Calculated properties

ωB97M-V//r2SCAN+rVV10 with a CCSD(T) cluster correction run on SiO2(101) surface (α-cristobalite) bearing 4.9 OH/nm² as single silanols, reaction O-V(NMe2)3* → O-V(NMe2)(NMeCH2)* + HNMe2 (hydrogen transfer between ligands; following O-H* + V(NMe2)4 → O-V(NMe2)3* + HNMe2; the grafted V is bonded to one O of the surface), 1.63 nm² supercell (remark: not checked against measurements; the initial surface has a lower form; the reference surface isn't in its lowest form) finished: energy of reaction to the separated products = 1.35 eV, surface reaction energy excluding product desorption = 0.37 eV
rev-vdW-DF2 run on N(CH3)2* + SiCl* formation from SiClN(CH3)2* on the (210) plane of HfSi with a terminating Si layer (unit cell edges b < c < a) finished: dTS(N-Si), breaking bond = 2.81 angstrom, modulus of the imaginary harmonic frequency of the transition structure on a rigid slab = 80 cm⁻¹, net Bader charge of the adsorbate at the transition state = -0.92 e, E_ZPE(TS) − E_ZPE(IS) = -0.07 eV
HISS run on O interstitial near the amorphous Al2O3/amorphous InGa3Zn2O8 interface, 2.2 Å into the amorphous InGa3Zn2O8 from interface 1, bonded to 1 Al + 1 In + 1 Zn at charge +2, bonded to 2 Al + 1 Ga + 1 Zn at charge -2, Fermi level at the VBM of amorphous InGa3Zn2O8, against O2 molecules (remark: one site in one model; not converged with the cell's size; its depth differs with its charge; not checked against measurements) finished: defect formation energy in charge state -1 = 4.34 eV
r2SCAN+rVV10 run on Sn(NMe2)4 adsorbed on fluorinated anatase TiO2(101), with 5.2 terminal F and 5.2 bridging F per nm², coverage 0.86 per nm², reacted: its Sn on 2 F, rearranged, and in the adsorbate 1 Sn-N bond opened and 1 N-N bond formed (remark: not checked against measurements; electrons probably enter the slab's conduction band, so it's sensitive to the cell and method; other products may be lower) finished: reactive adsorption energy E_ads vs. gas-phase adsorbate (more negative = stronger binding) = -1.36 eV
G0W0@ωB97X-D3(BJ)//ωB97X-D3(BJ) run on gaseous MnH(CO)5, name: pentacarbonylhydridomanganese (remark: not checked against measurements) finished: ionisation energy of occupied level 1, counted from the highest, degenerate levels grouped = 8.7 eV, ionisation energy of occupied level 2, counted from the highest, degenerate levels grouped = 9.1 eV, ionisation energy of occupied level 3, counted from the highest, degenerate levels grouped = 10.6 eV, ionisation energy of occupied level 4, counted from the highest, degenerate levels grouped = 14.5 eV, ionisation energy of occupied level 5, counted from the highest, degenerate levels grouped = 14.9 eV, ionisation energy of occupied level 6, counted from the highest, degenerate levels grouped = 15.0 eV
r2SCAN on HSE06 geometries run on B1 magnesia, Pt_Mg defect, charge -1, spin 1/2, about D4h symmetry, nucleus: Mg with 6 O at 1.99 to 2.12 Å, 4.23 Å from the atom with the most spin, mean of 4 alike finished: magnesium-25 quadrupole coupling constant eQV_zz/h = -4.76 MHz, integrated spin magnetization in the atom's Voronoi volume = 0.007 electrons
LAK on r2SCAN geometries run on amorphous oxide of In and Zn in the atomic ratio 1:1, O atom (bonded to 3 In and 2 Zn; 3.31 Å from the defect) at an O vacancy holding one H (charge +1; as H on metal; the missing O was bonded to 3 In; nearest metals In at 1.9 Å, In at 2.3 Å, In at 2.6 Å, Zn at 3.3 Å and Zn at 3.3 Å) (remark: such values missed their lab check; a learned potential made the glass; includes a lasting rearrangement of the glass; the sign means little, as η is near 1) finished: oxygen-17 quadrupolar coupling C_Q = -0.84 MHz
r2SCAN on HSE06 geometries run on α-quartz GeO2 [P3121], Al on Ge's site, charge 0, spin 1/2, about C1 symmetry, nucleus: O with 1 Ge at 1.82 Å and 1 Al at 1.87 Å, with the most spin (remark: HSE06, which gave the structure, may spread the hole too far; in a test radical the isotropic part was over 25% off the all-electron value) finished: ¹⁷O isotropic hyperfine coupling constant = -79.1 MHz, anisotropic ¹⁷O hyperfine coupling constant b (A∥ = a + 2b) = -103 MHz
HISS run on O vacancy with added 2 H near the interface of SiO2 on relaxed Si0.25Ge0.75(001), 0.0 Å deep in a-SiO2, measured from interface 1 (remark: one site in one model; not checked against measurements) finished: binding energy against dissociation into 2 free H atoms (positive = bound), with charge 0 conserved = 4.65 eV, binding energy of 2 H atoms with respect to free atoms, positive for bound, Fermi level at the Si0.25Ge0.75 valence-band edge = 4.65 eV, binding energy of 2 H atoms with respect to free atoms, positive for bound, Fermi level at the middle of the Si0.25Ge0.75 band gap = 4.65 eV, energy released on binding 2 free H atoms, EF = E_CBM of Si0.25Ge0.75 = 4.65 eV
rev-vdW-DF2 run on MoCp2 adsorbed on Si-terminated hexagonal MoSi2(10-11) (remark: the surface itself rearranges) finished: nearest-neighbour Mo_ads–Si_surf distance = 2.56 angstrom, nearest-neighbor distance from adsorbate Mo to surface Mo = 3.27 angstrom, nearest-neighbour C_ads–Si_surf distance = 1.92 angstrom, nearest-neighbour C_ads–Mo_surf distance = 2.22 angstrom, longest Mo-C bond length in the adsorbate = 2.44 angstrom, maximum C–C bond distance in the adsorbate = 1.51 angstrom
HSE06 hybrid DFT run on silicon-I, (Li_i–Au_Si) defect complex, charge -1, spin 1/2, about C1 symmetry, nucleus: Au with 4 Si at 2.35 to 2.44 Å and 1 Li at 2.44 Å, part of the defect, 2.44 Å from the atom with the most spin (remark: transition-metal guests' couplings missed their lab check; the orbital term is left out, and may be large) finished: isotropic part of the ¹⁹⁷Au hyperfine tensor = -21.5 MHz, ¹⁹⁷Au anisotropic hyperfine coupling b (A∥ = a + 2b) = 18.2 MHz
ωB97M-V with measured sublimation enthalpies and rev-vdW-DF2's formation energy of the solid run on reaction Ni(dmap)2(g) + 3 SiH2I2(g) → NiSi(s) + 2 SiI3OCH(CH2N(CH3)2)(CH3)(g) + 3 H2(g), dmap: 1-dimethylamino-2-propoxide (remark: this method missed its lab check) finished: heat of reaction at 298 K (ΔH) = -4.04 eV
dielectric-dependent r2SCAN hybrid on r2SCAN geometries run on SiC [P63mc], As on Si's site at the C core of the Frank partial of vacancy type, 4H polytype, Burgers vector 1/4[0001], line along ⟨11-20⟩, fault plane (0001), lowest core structure found, one defect per 12.3 Å of line (remark: the same calculation in r2SCAN missed its lab check in Si) finished: dislocation binding energy of the defect with charge +1, positive if attractive = 0.31 eV
CCSD(T)//ωB97X-D3(BJ) run on Al(CH3)2 + CHF3 abstraction channel of the gas-phase AlH(CH3)2 + CF3 reaction (remark: the same calculation in ωB97M-V missed its lab check on activation energies) finished: enthalpy of the doublet transition state relative to the separated reactants at 298 K = 8.9 kJ mol⁻¹
HSE06 (partly with r2SCAN force constants) + T-matrix and Boltzmann transport run on indium gallium zinc oxide [R3m], As_O defect, ordered cell, site: O (nearest neighbors 1 Ga, 3 Zn), charge state: -1, defect conc.: 1e20 cm^-3, carrier scattering excluded, directional avg. (remark: the same calculation in r2SCAN missed its lab check on dopants that give free carriers; the defect's scattering is probably a little low; the change in the bonds probably reaches beyond the atoms calculated; the real, disordered material conducts heat much less well) finished: κph at T = 200 K = 26.7 W/m-K, κph at T = 400 K = 12.9 W/m-K, κph at T = 600 K = 8.70 W/m-K
HSE06 hybrid DFT run on ZnMgO2 [Pmc21], Mo_i defect, atomically ordered alloy (remark: this charge state isn't settled) finished: nearest-neighbour Mo–O distance, charge state +5 = 1.73 angstrom, nearest-neighbour Mo–O distance, charge state +3 = 2.05 angstrom, nearest-neighbour Mo–O distance, charge state +2 = 1.91 angstrom
PW6B95-D3(BJ)//ωB97X-D3(BJ) run on the gas-phase silylation HfI4 + SiHCl3 → Hf(SiCl3)I3 + HI (remark: not checked against measurements; the saddle lies below the separated products) finished: enthalpy barrier at 298 K with respect to the free reactants on the singlet potential energy surface = 158.5 kJ mol⁻¹
r2SCAN meta-GGA run on wurtzite gallium(III) nitride [P63mc], (Cd_Ga–Be_Ga) defect complex, lowest-energy configuration for each charge state (remark: the pair may not be bound; not checked against measurements) finished: ε(-/2-) − Ev = 0.86 eV, pressure derivative of the (-1/-2) level position above the valence-band maximum = 5 meV/GPa, d(EC − ET)/dp, -1/-2 level = 30 meV/GPa
r2SCAN meta-GGA run on metallic rhodium [Fm-3m], (111) cleavage through a layer of substitutional Te on Rh sites, Te areal density 4.0 nm⁻², i.e. 1 per 4 in-plane primitive cells, uncharged cell, interlayer spacing 2.19 Å at the cut finished: cohesive stress at a rigid separation of 0.25 Å = 22.0 GPa, cohesive stress at a rigid separation of 0.45 Å = 25.6 GPa, cohesive stress at a rigid separation of 0.65 Å = 24.1 GPa, cohesive stress at a rigid separation of 0.9 Å = 19.7 GPa, cohesive stress at a rigid separation of 1.4 Å = 11.1 GPa, cohesive stress at a rigid separation of 2.2 Å = 3.60 GPa
B3LYP-D4/C-PCM run on second intermediate in the aqueous cleavage of the Ti-O bond of Ti(OH)3-OSi(OH)3 (a cluster model of a silicate of Ti) by HF, 3 further explicit waters, etchant at 1 mol/L, a path on which the metal first binds the new group; at this point: with the bond whole and a new group other than water on the metal finished: Ti–O distance to the leaving group = 2.541 angstrom, angle between the newly formed bond and the leaving-group bond = 83 degrees
rev-vdW-DF2 run on clean Ru(0001), band of the C-C stretch of CH3 bonded to C (2 modes per cell) at the reacting site after the step ZnEt2 → ZnEt* + Et*, 1.0 nm² surface cell (remark: such values missed their lab check in r2SCAN+rVV10; the product may have lower forms) finished: intensity-weighted mean harmonic frequency = 973 cm⁻¹
r2SCAN meta-GGA run on Zn on Si's site near the interface of amorphous SiO2 on amorphous InGaZnO4, 1.1 Å into the amorphous SiO2 from interface 1, at a site bonded to 4 O (remark: one site in one model; includes a wider rearrangement of the stack; involves a charge at which the stack's own anions bond to each other; not converged with the cell's size; the same calculation in HSE06 missed its lab check) finished: trap energy ET − EV for the 0/-2 transition, with respect to the a-InGaZnO4 valence band = 0.30 eV
r2SCAN+rVV10 with PBEsol's Born charges and ε∞ run on rutile TiO2 with 1 Bi for Ti and 1 interstitial H in 16 formula units, lowest arrangement found, stress-free, space group P1, the ideal rutile cell's axes a ≤ b, single domain at 0 K and fixed strain (remark: this method missed its lab check; the rutile cell can't hold a distortion that may lower it; functionals disagree on how polar it is; the cell is polar, so this may be a frozen ferroelectric's response; undoped rutile TiO2 comes out much too soft) finished: εr along c between E = −1 and +1 MV/cm = 276, field-induced polarization at 1 MV/cm along c (stiffer field polarity) = 19.49 μC/cm2, dielectric energy density at 1 MV/cm along the stiffer of the ±c directions = 8.28 J/cm³, induced polarization P_ind at E = 1 MV/cm (along c, softer polarity) = 29.27 μC/cm2, dielectric energy storage density at 1 MV/cm along the more polarizable of the +c and −c directions = 11.60 J/cm³
r2SCAN+rVV10 on rev-vdW-DF2 geometries run on bare TiC(100) surface, ordered monolayer of the phosphonic acid C6H7O3P (R-PO(OH)2 → RPO3H* + ½ H2, R = phenyl), Γ = 3.06 molecules nm⁻², 2/cell (remark: not checked against measurements) finished: average reaction energy per adsorbate (uncoated surface and gas as reference, negative = favourable) = -2.14 eV, bare-substrate work function = 4.55 eV